Relaxed structures from a DFT study of CF2 adsorbed on hydroxylated monoclinic ZrO2(-111), with 2.3 terminal OH, 2.3 bridging OH and 2.3 H2O per nm²

They can include metastable forms and reference structures, such as a clean host or a free molecule. Learned potentials proposed many of the starting structures, and made any amorphous part.

A slab (H24O84Zr36), relaxed in r2SCAN+rVV10 with the first 54 atoms held:
144
Lattice="11.9703 0 0 -4.9808 11.1149 0 0 0 28" pbc="T T F"
H 5.86 0.413 5.001
H 0.212 4.119 5
H 6.529 7.819 5
H 2.756 1.686 5.136
H 9.077 5.382 5.142
H 3.428 9.094 5.138
O 3.111 2.58 5.241
H 2.304 3.185 5.204
O -2.541 6.278 5.242
H 8.622 6.88 5.203
O 3.781 9.988 5.242
H 2.974 10.592 5.203
O 6.649 0.411 5.551
O 0.999 4.117 5.552
O 7.317 7.815 5.551
H 7.423 2.475 5.791
H 1.771 6.178 5.792
H -3.879 9.885 5.791
O 7.936 3.178 6.227
O 2.284 6.881 6.227
O -3.366 10.587 6.227
O 10.723 0.509 6.805
O 5.073 4.215 6.805
O -0.578 7.92 6.805
O 4.259 0.51 6.94
O -1.391 4.214 6.941
O 4.928 7.92 6.941
Zr 3.949 6.026 7.35
Zr -1.702 9.731 7.35
Zr 9.599 2.321 7.351
Zr 3.822 2.596 7.441
Zr -1.828 6.301 7.441
Zr 4.492 10.006 7.441
O 8.315 0.715 7.514
O 2.665 4.42 7.515
O -2.986 8.125 7.513
Zr 6.312 0.16 7.612
O 1.773 2 7.566
Zr 0.662 3.865 7.612
O 8.094 5.705 7.568
Zr 6.982 7.569 7.612
O 2.442 9.41 7.565
Zr 0.514 0.441 7.912
Zr 6.833 4.146 7.912
Zr 1.183 7.851 7.912
O 5.869 2.146 8.228
O 0.219 5.851 8.228
O 6.539 9.556 8.228
O -0.573 2.288 8.497
O 5.747 5.994 8.497
O 0.096 9.698 8.497
O 8.567 3.174 8.825
O 2.917 6.88 8.825
O -2.733 10.584 8.825
O 3.767 2.888 9.493
O -1.881 6.583 9.491
O 4.441 10.304 9.498
O 6.672 0.194 9.881
O 1.02 3.899 9.878
O 7.345 7.621 9.878
O 0.223 0.33 10.047
O 6.536 4.035 10.047
O 0.891 7.742 10.049
Zr 5.518 2.044 10.4
Zr -0.126 5.74 10.397
Zr 6.177 9.454 10.395
O 4.916 7.872 10.648
O 4.25 0.454 10.659
Zr -0.263 2.341 10.663
O -1.399 4.161 10.682
Zr 6.068 6.047 10.656
Zr 0.41 9.747 10.664
O 9.729 1.736 10.832
O 4.087 5.437 10.84
O -1.575 9.143 10.834
Zr -2.704 10.975 10.835
Zr 8.581 3.567 10.864
Zr 2.942 7.259 10.855
Zr 8.465 0.155 11.079
Zr 2.82 3.85 11.078
Zr -2.829 7.537 11.068
O 1.78 1.858 11.45
O 8.096 5.567 11.451
O 2.457 9.268 11.453
O 7.305 1.994 11.612
O 1.66 5.696 11.61
O -3.994 9.412 11.637
O 4.559 2.994 11.984
O -1.069 6.715 11.972
O 5.254 10.435 11.992
O -0.269 2.642 12.703
O 6.053 6.423 12.668
O 0.4 10.075 12.699
O 8.9 3.595 13.017
O 3.249 7.311 13.013
O -2.397 11.025 12.986
O 8.11 0.034 13.235
O 2.452 3.736 13.237
O -3.169 7.451 13.212
Zr 1.497 1.751 13.602
Zr 2.177 9.146 13.596
Zr 7.757 5.498 13.666
Zr -3.637 9.431 13.784
Zr 7.663 2.019 13.868
O 6.547 3.87 13.925
O -0.001 5.165 13.921
Zr 2.018 5.727 13.862
O 5.653 1.451 13.954
Zr 4.505 3.292 14.033
Zr -1.142 6.985 14.014
O 0.905 7.593 13.96
O 6.34 8.912 13.962
Zr 5.172 10.704 14.029
O 0.286 0.163 14.08
Zr -1.29 3.574 14.156
Zr 5.094 7.248 14.204
Zr -0.611 10.981 14.166
O 9.716 1.661 14.563
O 4.046 5.36 14.55
O -1.652 9.109 14.589
O 3.254 1.677 14.701
O -2.386 5.401 14.697
O 3.941 9.105 14.704
O 6.726 6.479 15.187
O 0.397 2.747 15.275
O 1.059 10.127 15.277
H 0.901 3.474 15.686
H 7.456 7.657 15.703
H 1.57 10.838 15.705
O 7.313 1.734 15.927
O 1.635 5.433 15.919
O 7.962 8.567 15.91
O 5.212 3.298 16.244
O -0.454 7.027 16.243
H 11.307 0.438 16.342
H 6.013 2.688 16.28
H 5.576 4.19 16.338
H 0.333 6.398 16.28
H -0.059 7.908 16.309
O 5.82 10.726 16.319
H -3.184 8.348 16.363
H 6.48 10.021 16.434
H 8.105 1.722 16.473
H 2.418 5.414 16.477
